InGaZnO4 [P2/m], interstitial Ga, Ga and Zn ordered in rows, charge +2, spin 1/2, about Cs symmetry, nucleus: Zn with 5 O at 1.93 to 2.14 Å, 4.81 Å from the atom with the most spin, mean of 2 alike | DFT-HSE06 (remark: this charge is never the stable one; the sign means little, as η is near 1) | quadrupole coupling constant of ⁶⁷Zn 17.7 MHz | electric field gradient asymmetry parameter 0.98
a-SiO2 with free OH at 1.4 per nm², ligand transfer O* + SF4 → O-SF3* + F*, which hands F to a top Si atom (originally bonded to 4 O), surface area of 1.45 nm² per cell | RPBE//r2SCAN+rVV10 (remark: not checked against measurements; one patch of a glass that a learned potential made; the site is in a strained three-membered ring; the surface is metastable, as it has a lower form) | E_ads before reaction (negative = bound) 0.18 eV
gas-phase oxidative addition Pt(acac)2 + HCl → PtH(acac)2Cl, acac: acetylacetonate | ωB97X-D3(BJ) (remark: a species has a lower, rearranged form) | 298 K reaction entropy at 1 bar -133.9 J/(mol K) | ΔZPE of reaction 10.8 kJ/mol
boron nitride [F-43m, no. 216], boron vacancy (V(B)), 0 charge state, S = 3/2, nearly tetrahedral (Td) symmetry | DD-PBE0 on HSE06 geometries | net spin magnetization summed over all B sites -0.04 electrons | net spin magnetization summed over all N sites 3.04 electrons
P21/c monoclinic phase of HfO2 with Mg dopants at 3.12% of cation sites and charge-neutralizing O vacancies at 1.56% of sites, film constrained in plane to the (001) net of the polar phase, biaxially strained by +1%, own lowest-energy orientation, alloy modeled by one Hf31MgO63 SQS | DFT-r2SCAN (remark: not checked against measurements) | minimum pseudocubic lattice parameter 5.078 angstrom | median of the three pseudocubic lattice parameters 5.240 angstrom | longest pseudocubic lattice parameter 5.291 angstrom
rutile tin dioxide, hafnium substituting for tin (Hf(Sn)), neutral charge state, isotropic average | HSE06 (partly with r2SCAN force constants) + T-matrix and Boltzmann transport (remark: the same calculation in r2SCAN missed its lab check) | lattice heat conductivity for 1 × 10¹⁷ defects per cubic centimetre at room temperature 47.7 W/mK | lattice thermal conductivity (LTC) with 1 × 10^18 defects/cm^3 at room temperature 47.6 W/mK | lattice thermal conductivity (LTC) with 1 × 10^19 defects/cm^3 at room temperature 46.4 W/mK | k_ph (300 K, defect conc. 1e20 cm⁻³) 39.2 W/mK | lattice thermal conductivity at room temperature for a defect concentration of 1 × 10²¹ cm⁻³ 23.1 W/mK
gas-phase dissociative electron attachment e⁻ + Rh(hfac)(C2H4) → Rh(C2H4) + hfac⁻, hfac: hexafluoroacetylacetonato | ωB97M-V//ωB97X-D3(BJ) (remark: not checked against measurements) | thermodynamic threshold (T = 0 K) -0.31 eV
amorphous Ta2O5 with 4.7 OH per nm², reaction Hf(NMe2)4 → HfC8H24N4(H2)* (in which the surface's O-H bond parts, with what it took from the surface in brackets; Hf(NMe2)4 = tetrakis(dimethylamido)hafnium) at a full inhibitor layer of trimethoxy(propyl)silane (bound by Si(nPr)(OMe)3 + H* → SiC5H13O2* + CH4O; 1.6 per nm²), less one molecule per cell,, 1.27 nm² cell, gas at 10 Pa | transition-state theory on ωB97M-V//r2SCAN+rVV10 (remark: not checked against measurements; one patch of a glass that a learned potential made; the product can fall back, so it assumes a further step that takes 1 s; the slab has a lower form; with estimated vibrations) | lg(r_net / s⁻¹) per site, competing pathways excluded, T = 150 °C 1.9 | lg(r_net / s⁻¹) per site, competing pathways excluded, T = 250 °C -2.3 | lg(r_net / s⁻¹) per site, competing pathways excluded, T = 350 °C -5.1
4H-silicon carbide [P63mc, no. 186], oxygen interstitial (O(i)), 4H polytype, charge -1, spin 1/2, about Cs symmetry, nucleus: C with 4 Si at 1.88 to 1.90 Å, 3.6 Å from the atom with the most spin | DD-PBE0 on HSE06 geometries (remark: this charge is never the stable one; probably depends on the cell's size) | carbon-13 contact hyperfine coupling 32.6 MHz | axial component b of the carbon-13 hyperfine tensor (A∥ = a + 2b) 0.31 MHz | atomic spin population (Voronoi partitioning) 0.007 electrons
gas-phase reaction Zr(N(CH3)2)4 + HOSiH2OSiH2OH → Zr(OSiH2OSiH2OH)(N(CH3)2)3 + HN(CH3)2, path: proton relay through the neighboring OH; second reactant: a molecular model of a pair of neighbouring silanols; surface modeled: silica | r2SCAN-D4//ωB97X-D3(BJ) (remark: not checked against measurements; the direct proton transfer may be lower) | singlet TS enthalpy relative to isolated reactants (T = 298 K) -76.8 kJ/mol
fluorinated (-111) face of monoclinic-phase HfO2 carrying 18.3 fluorine atoms per square nanometer, surface Hf atom (bonded to 4 F and O, and to C of the adsorbate; 0.2 Å below the adsorbate-free surface's top heavy atom) beside reacted InMe3 (split into C2H6In (on F) and CH3 (on Hf)), 0.76 nm⁻² coverage | PBEsol ΔSCF on r2SCAN+rVV10 geometries (remark: its lab check passed, but had no case like this; the surface is metastable, as it has a lower form; other products may be lower; less sure for a transition metal in a compound) | Hf 4f7/2 chemical shift referenced to the substrate's own Hf 4f7/2 line 0.65 eV
Cu solute at the (10-11)[1-210] STGB in hcp Ru, areal solute density 1.52 atoms/nm² | RPBE (remark: the same calculation in r2SCAN missed its lab check) | segregation energy at the most favorable segregation site, referenced to the lowest-energy bulk Ru site (negative means segregation is favorable) -0.47 eV
fluorite-type AuGa2, r2SCAN-optimized geometry | r2SCAN + Boltzmann transport with a constant mean free path (remark: not checked against measurements) | transverse ordinary magnetoresistance Δρ/ρ_0 (three-axis mean, B × mean free path = 100 T·nm) 0.89 % | transverse ordinary magnetoresistance Δρ/ρ_0 (three-axis mean, B × mean free path = 1000 T·nm) 25 % | longitudinal orbital MR (three-axis average, field × mean free path = 100 T nm) 0.60 % | longitudinal orbital MR (three-axis average, field × mean free path = 1000 T nm) 17 %
dissociation of IO⁻ into O and I⁻ in the gas phase | ωB97M-V//ωB97X-D3(BJ) (remark: not checked against measurements) | D(0 K) 1.56 eV
SiHI2(ads) → SiI2(ads) + H(ads) on Si-terminated NbSi2(10-12) | r2SCAN+rVV10//rev-vdW-DF2 (remark: not checked against measurements; the surface itself rearranges) | ΔE_rxn (species adsorbed separately) -0.60 eV
SiClF2(ads) → SiF2(ads) + Cl(ads) on Si-terminated NiSi2(111) | harmonic transition-state theory on optB88-vdW//rev-vdW-DF2 (remark: the same calculation in rev-vdW-DF2 missed its lab check on barriers) | decadic logarithm of the forward rate coefficient in s⁻¹ at 200 °C 3.2 | decadic logarithm of the forward rate coefficient in s⁻¹ at 300 °C 4.8 | decadic logarithm of the forward rate coefficient in s⁻¹ at 400 °C 5.9 | log10 of the backward rate constant in site⁻¹ s⁻¹ at 300 °C and unit coverages 6.3
gaseous SeO(OH)2, name: dihydroxooxoselenium | CCSD(T)//ωB97X-D3(BJ) (remark: not checked against measurements) | vertical ionization energy 11.04 eV | adiabatic IP 10.65 eV | AEA (anion consists of loosely bound fragments) 1.87 eV | VDE (anion optimizes to a loose complex of fragments) 2.54 eV
amorphous InZnO_x (In/Zn = 1/5), Zn atom (neighbours O at 1.86, 1.91, 1.98 and 2.09 Å; H at 1.81 Å; nearest metal In at 2.90 Å; 1.81 Å from the defect) at interstitial H (charge 0; as H on metal; nearest metals Zn at 1.8 Å, In at 2.0 Å, Zn at 2.8 Å, Zn at 2.9 Å and Zn at 3.0 Å) | DFT-r2SCAN (remark: a learned potential made the glass; the structure isn't a minimum in HSE06; the isotropic part lacks core polarization; this form is never the stable one in HSE06) | isotropic value of the ⁶⁷Zn hyperfine A tensor -52.0 MHz | ⁶⁷Zn HFC tensor principal value of least magnitude -37.8 MHz | ⁶⁷Zn hyperfine coupling A_yy (intermediate-magnitude principal value) -51.8 MHz | principal value of A(⁶⁷Zn) with the largest magnitude -66.4 MHz
H2S adsorbed on GaN(10-10) whose surface Ga and N atoms each bind a single F and a single H, respectively, non-dissociative adsorption, θ = 1.01 nm⁻² | r2SCAN+rVV10 | q_ads (Bader, net) 0.06 e | adsorbate-induced shift of the vacuum level -0.20 eV
magnesium- and silicon-codoped wurtzite Al0.75Sc0.25N, with 4.17% and 4.17% of cation sites occupied, respectively, fully relaxed, single Al32Sc12Si2Mg2N48 SQS, single domain | DFT-HSE06 (remark: not checked against measurements) | 33 component of the piezoelectric stress tensor e 2.26 C/m² | 31 component of the piezoelectric stress tensor e -0.70 C/m² | 15 component of the piezoelectric stress tensor e -0.27 C/m² | e31,f -1.90 C/m²
uncovered (110) face of tungsten, surface W atom (bonded to H and 10 W; level with the adsorbate-free surface's top heavy atom; one of 2 alike) beside reacted Ti(NMe2)4 (split into C8H23N4Ti (on W) and H (on W)), 0.88 nm⁻² coverage | RPBE ΔSCF on r2SCAN+rVV10 geometries (remark: its lab check passed, but had no case like this; other products may be lower) | W 4f7/2 core-level binding energy relative to E_F (calibrated against one experimental peak) 31.13 eV | W 4f7/2 chemical shift referenced to the substrate's own W 4f7/2 line -0.26 eV
Ru_3 cluster on the bare buckled-dimer Si(100) surface in its p(2×2) cell, minimum-energy geometry found, adsorbate–surface reaction allowed | rev-vdW-DF2 (remark: the same calculation in r2SCAN+rVV10 missed its lab check; an atom lies within the surface; it reacts with the surface, and a lower structure may well be missing) | −E_form per atom of the adsorbed cluster, relative to isolated adatoms (positive = stable) 1.53 eV | formation energy per atom relative to the bulk metal 0.24 eV | per-atom atomisation energy of the adsorbed cluster into gas-phase atoms, leaving the clean slab 6.92 eV
the first transition state in the aqueous cleavage of the Si-N bond of Si(NH2)2F-NHSiH3 (a cluster model of silicon nitride) by F⁻, 1 further explicit water, etchant at 1 mol/L, associative path; at this point: Si-F forms | B3LYP-D4/C-PCM | r(Si–N_leaving) 1.717 angstrom | absolute value of the imaginary frequency 95 cm-1 | forming Si–F bond distance 2.636 angstrom | ∠(incoming group···central atom–leaving group) 75 deg
tungsten disilicide [I4/mmm, no. 139], isolated [110] wire in vacuum, 1.26 nm in diameter,, 42 atoms per unit cell, composition W14Si28, T = 300 K, transport along the wire axis | RPBE on rescaled r2SCAN geometries (remark: not checked against measurements; functionals differ widely on its moments; its moments gain little, and may vanish with more k-points; the k-mesh may miscount a channel) | G_ball 2.76 G₀ | ballistic conductance per unit area 0.169 ×10¹⁵ S/m² | per-area ballistic conductance ratio (G/A)/(G/A)_bulk 1.27 | conductivity normalised by its bulk value at the same constant τ 0.243 | relative contribution of the majority spin channel to the total ballistic conductance 58 %